DFT results

[transition-state theory on r²SCAN+rVV10 (no better than guessing on published processes)] clean copper (111) versus OH-terminated amorphous TiO2 (4.1 OH/nm²), initial uptake of dichlorobis(cyclopentadienyl)hafnium with no inhibitor, precursor pressure at the surface 10 Pa (remark: this method missed its lab check on sticking probabilities; first steps on ideal surfaces, not a film's selectivity; one patch of a glass that a learned potential made; the limits are for a further step that takes 1 s or no time; this approach missed its lab check on selectivity; uptake on Cu(111) may be too high; uptake on TiO2 may be too high): minimum log10 ratio of the uptake rate on Cu(111) to that on TiO2 at 150 °C = -3.1, minimum log10 ratio of the uptake rate on Cu(111) to that on TiO2 at 250 °C = -4.9, minimum log10 ratio of the uptake rate on Cu(111) to that on TiO2 at 350 °C = -5.3, upper limit of log10 of the uptake rate on Cu(111) over that on TiO2 at 150 °C = 0.0, upper limit of log10 of the uptake rate on Cu(111) over that on TiO2 at 250 °C = 0.5, upper limit of log10 of the uptake rate on Cu(111) over that on TiO2 at 350 °C = 1.0